Task: estimate the HISS result for Zr4CoSe8 in C2/m.
Answer: calculated band gap E_g 0.0 eV

Q: What does DFT-r2SCAN give for orthorhombic HfMoO₅ in Amm2 (under 2 GPa)?
A: The electronic density of states near the Fermi level (within about 0.2 eV) is 0.348 states/eV per atom.